DFT results

MgTi4N5 (space group Immm), (010) surface, 6.3 Å film by r2SCAN+rVV10 => work function 2.83 eV
AlZnAu2Mg (11-20) (space group P3m1), 8.9 Å thick by DFT (LDA) => work function 4.28 eV
Sn2AuSb (11-20) (space group R-3m), 8.4 Å thick by HISS => work function 4.53 eV
Sn2Nb (001) (space group I4/mmm), 4.6 Å thick by DFT (r2SCAN) => work function 4.28 eV
Al3Sc5 (100) (space group I4/mmm), 4.3 Å thick by DFT (LDA) => work function 3.17 eV
Pd6Ag5Bi (space group Cmmm), (010) surface, 12.5 Å film by r2SCAN+rVV10 => work function 4.66 eV
Al2Cu4AgNi (11-20) (space group R3m), 8.3 Å thick by r2SCAN+rVV10 => work function 4.86 eV
La6CN2 (001) (space group P-1), 8.3 Å thick by DFT (r2SCAN) => work function 2.61 eV
Pd4Te (110) (space group P-42_1c), 15.2 Å thick by DFT (r2SCAN) => work function 4.69 eV
Mo2Ta5, (001) film, film thickness ~14 Å, {310}-oriented with respect to the parent cubic axes, Nb in place of the outermost Ta by hybrid DFT (HSE06) => work function 3.56 eV
Y3ZnN (space group Cmcm), (100) surface, 5.3 Å film by hybrid DFT (HSE06) => work function 2.60 eV
V5Nb3 (100) (space group Cmmm), 7.8 Å thick by optPBE-vdW => work function 3.92 eV
Ti2MoAl3 (space group Cmmm), (100) surface, 8.1 Å film by DFT (PBEsol) => work function 4.22 eV
HfTiGe4 (space group C2/m), (110) surface, 11.8 Å film by optB88-vdW => work function 4.31 eV
ScY4Sb5 (100) (space group I4/m), 14.4 Å thick by DFT (PBEsol) => work function 4.19 eV
Pd2SrP4 (100) (space group I4/mmm), 13.8 Å thick by DFT (LDA) (remark: doubtful) => work function 4.52 eV
trisilver tetroxide (Ag3O4), (010) film, thickness ~9 Å, S replacing the outermost O atoms by DFT (LDA) (remark: doubtful) => work function 5.94 eV
Cu2Sb2S5 (space group C2/m), sheet, 2-layer by r2SCAN+D3(BJ)-ATM+SOC => work function 5.97 eV
BaPd2Ga (space group R-3m), (10-10) surface, 7.6 Å film by DFT (PBEsol) => work function 3.28 eV
Sn4Rh (110) (space group Ccce), 8.3 Å thick by hybrid DFT (HSE06) => work function 4.35 eV
Sn2ZnAg6 (110) (space group Immm), 8.5 Å thick by hybrid DFT (HSE06) => work function 4.20 eV
Mo2VTi2 (0001) (space group R-3m), 13.5 Å thick by GAM => work function 3.35 eV
CuPdZrMg (110) (space group F-43m), 11.3 Å thick by r2SCAN+SOC => work function 3.75 eV
CuAuCaGe2 (100) (space group I-4m2), 10.6 Å thick by DFT (LDA) => work function 4.14 eV
YB (100) (space group Cmcm), 8.8 Å thick by DFT (r2SCAN) => work function 3.79 eV
Ni4Co4Mn (100) (space group I4/mmm), 3.7 Å thick by HSE12 => work function 3.99 eV
Sc4C2SbTe (11-20) (space group P-6m2), 5.2 Å thick by hybrid DFT (HSE06) (remark: doubtful) => work function 3.65 eV
Ta4Ir5Zn (space group P4/mmm), (101) surface, 11.4 Å film by DFT (r2SCAN) => work function 4.31 eV
Mo2SSe2Te, Br substituting for S in a sheet, 16.7% Br by DFT (r2SCAN) (remark: doubtful: the cells may be in different spin or electronic states, so their differences needn't come from the stated change) => work function 3.69 eV
Pd2NbZr3 (101) (space group P4/mmm), 12.7 Å thick by DFT (r2SCAN) => work function 3.87 eV
Ag2AuPt (010) (space group C2/m), 7.1 Å thick by hybrid DFT (HSE06) => work function 4.50 eV
LaMg3, (0001) film, thickness: approx. 8 Å by DFT (PBEsol) => work function 3.29 eV